Computed values

When a surface Ta atom (bonded to 5 N, and to C of the adsorbate; 0.3 Å below the adsorbate-free surface's top heavy atom; one of 2 alike) beside intact adsorbed Mo(CO)6 on uncovered, distorted (100) face of TaN in its cubic phase (areal coverage of 0.65 per square nanometer) is calculated with RPBE ΔSCF on r2SCAN+rVV10 geometries (remark: its lab check passed, but had no case like this; the thin slab distorts; the surface is metastable, as it has a lower form; the slab is probably too thin, so it may be 0.4 eV off), the core-level Ta 4f7/2 binding-energy shift (relative to the substrate's own line) is -0.54 eV.